Computed values

Crystal & Symmetry & System & Method & Spin-up minus spin-down electron count in the atom's Voronoi cell [electrons] \\
\hline
GaAs & - & W$_\text{i}$ defect, charge +1, spin 1/2, about C3v symmetry, nucleus: W with 4 Ga at 2.57 to 2.74 Å and 6 As at 2.78 to 2.89 Å, part of the defect and with the most spin & PBEsol on HSE06 geometries & 0.612 \\
monoclinic HfO$_2$ & P2$_1$/c, monoclinic & Mg$_\text{Hf}$–Sc$_\text{Hf}$ pair, charge 0, spin 1/2, about C1 symmetry, nucleus: Sc with 7 O at 2.10 to 2.28 Å, part of the defect, 2.28 Å from the atom with the most spin & r2SCAN on HSE06 geometries & -0.005 \\